Compound, Space group, System, experiment, Functional, Remark, Result
Sr5LaV2O7N3, P-1, -, -, HSE06, -, calculated band gap 3.5 eV
MnCo₂Sn₃, Cmmm, -, -, r2SCAN, -, mean energy of a set of vacancies 1.00 eV
MnCoPtAl, P4/nmm, -, -, r2SCAN, -, volume 13 Å³ per atom
BaMgSi, P4/nmm, -, -, r2SCAN, -, mean energy of a set of vacancies 1.74 eV
La₂Pd₃Ga₂, Cmcm, -, -, r2SCAN, -, bulk modulus 93 GPa
Li2Y14IrO14I7Br12, P-1, -, -, r2SCAN, -, bulk modulus 30 GPa
Cs₂La₂Te₃(0001) slab, R-3m, -, -, r2SCAN+rVV10, -, work function 2.5 eV
Mg2TaBO6, Pnma, (031) surface, -, r2SCAN, -, surface energy 1.3 J/m²
Ti₁₆N₁₇, I4/m, -, -, r2SCAN+rVV10, -, shear modulus 198 GPa; Young's modulus 483 GPa
Na₂Yb₂Th₅, P-3m1, -, -, r2SCAN+rVV10, -, magnetic moment 0.0 μB per atom
ErCl₂(0001) slab, P6₃/mmc, -, -, r2SCAN+rVV10, 4f levels left out, ionization energy 4.3 eV
TaMo2C3, P63/mmc, -, -, "a learned potential, quasi-harmonic to first order, on a structure that the potential relaxed and DFT didn't", -, thermal expansion along c at 300 K by a learned potential 5.1 10⁻⁶/K
Cs₃Bi₇O₉Te₃, P6₃cm, -, -, r2SCAN, -, electronic permittivity by r2SCAN 4.22
rhombohedral ZnIn₂S₄, R3m, -, density = 4.38 g/cm³ ((III)a layered polytype), r2SCAN+rVV10, -, density 4.42 g/cm³; energy above competing phases 79 meV/atom; cohesive energy 3.51 eV/atom
BaHf₃N₄, R-3m, -, -, r2SCAN, -, bulk modulus 193 GPa
Mg₁₀Ni₃O₁₆, C2/m, nonmagnetic calculation, -, HSE06, -, formation energy -2.2 eV per atom
Si₄P₂S₅, P4₂/mcm, -, -, r2SCAN, -, bulk modulus 16 GPa
Sc3Ti3C5, Cm, -, -, r2SCAN, -, density 4.04 g/cm³; energy above competing phases 43 meV/atom; cohesive energy 6.61 eV/atom; states at Fermi level 0.13 per eV per atom
Rb₂CaF₄, I4/mmm, -, -, HSE06, -, "strongest infrared line in HSE06 412 cm⁻¹; strength of the strongest infrared line in HSE06 436 km/mol per formula unit; strength per volume of all the infrared lines in HSE06 9.68 km/mol per Å³; share of the strongest infrared line in the strength of all, in HSE06 32 %; highest vibration at Γ, without the longitudinal shift, in HSE06 412 cm⁻¹"
Ti₅C₄O₂, P-3m1, -, -, r2SCAN, -, formation energy -1.6 eV per atom
Rb₂CuVTe₂Se₂, C2/c, -, -, r2SCAN+rVV10, -, magnetic moment 0.0 μB per atom
Y₂Mg₂Ru, I4/mmm, -, -, "r2SCAN, with faces that a learned potential relaxed and DFT didn't", -, "formation energy of a 5 nm particle, from slabs that a learned potential relaxed and DFT didn't -0.030 eV per atom"
Ta₄AsS, P4mm, -, -, r2SCAN, -, density 13.12 g/cm³; energy above competing phases 65 meV/atom; cohesive energy 6.83 eV/atom; states at Fermi level 0.40 per eV per atom
Mg₃V₂O₈, P2₁/c, -, "Mg3V2O8 (Cmce): optical gap = 3.85 eV (fundamental absorption boundary, optical absorption)", r2SCAN+U, -, calculated least direct gap 4.07 eV
Mn₂As₂O₇, C2/c, -, -, r2SCAN+U, -, bulk modulus 110 GPa
Li₁₃Zn₄N₇, R3m, -, -, HSE06, -, calculated band gap 1.6 eV
BaAl2O4, P6322, -, BaAl2O4 (P63): density = 3.99 g/cm³, r2SCAN, -, density 4.07 g/cm³; energy above competing phases -20 meV/atom; cohesive energy 6.26 eV/atom
Ba₄Ta₂S₉, P321, -, -, r2SCAN, -, density 4.77 g/cm³; energy above competing phases -16 meV/atom; cohesive energy 5.29 eV/atom
KSc4As2Te3, P63/mmc, -, -, r2SCAN, -, magnetic moment 0.0 μB per atom
K₂ZnZrSeS₃, P1, -, -, HSE06, -, calculated least direct gap 3.87 eV; calculated band gap with spin-orbit coupling 3.74 eV
Ti₂₄Ge₅N₂₁, P-3m1, -, -, PBEsol, -, magnetic moment 0.0 μB per atom
SnSi5, C2/m, -, -, r2SCAN+rVV10, -, calculated band gap 0.5 eV